First-principles data

Pd5PbAs (P4/mmm) was studied in PET-MAD-S 1.6 (machine-learned potential), where its volume equals 16.8 A^3/atom. PtNi3Al4 (Im-3m) was studied in HSE06 hybrid DFT, where its bulk modulus B equals 177 GPa. Be2AlGaSi2As6 (P1) was studied in MACE-MPA-0 (machine-learned potential), where its min. optical phonon freq. at Γ (imag. as negative) equals 78.82 cm^-1. Within r²SCAN+rVV10, PtN2O2 (R-3m) (remark: doubtful: two programs disagree under rev-vdW-DF2) is found to have a unit-cell parameter c of 23.29 Å. LaPt3 intermetallic (Pm-3m) was studied in AM05, where its DOS within ~0.2 eV of E_F equals 0.611 states/eV per atom and its ⟨v_F⟩ equals 4.363 10⁵ m/s. Within DFT-LDA, SrGeS2 (P4/mmm) is found to have a volume of 22.6 A^3/atom. Within DFT-LDA, InAlS2 (C2/m) (remark: doubtful: it includes the strain energy of another functional's geometry) is found to have an energy relative to the I4/mcm phase of 73.37 meV per atom. Al7P4Sb3 (R3) (under biaxial strain of -3% in the (11-20) plane, other dimensions fixed) was studied in SG4, where its electron effective mass equals 0.29 m_e. Within DD-RSH-CAM, C10H4Br2N4S4 (P21/c) (external pressure of 3 GPa) is found to have a calculated minimum direct band gap of 2.566 eV. Ag3TeSe4 (Cmmm) (+1% uniaxial strain along [001]) was studied in r2SCAN meta-GGA (remark: doubtful), where its DOS within ~0.4 eV of E_F equals 0.444 states/eV per atom. TiNbNi2Cu intermetallic (Ama2) was studied in GAM, where its DOS within ~0.4 eV of E_F equals 1.006 states/eV per atom. Within r2SCAN meta-GGA, CaK2I4 (calcium potassium iodide) (C2/m) (constrained to the CaTl2I4 lattice) is found to have a transverse wave speed c_T in a polycrystalline solid of 1.446 km s⁻¹ and a θ_D from elastic constants of 137.1 K.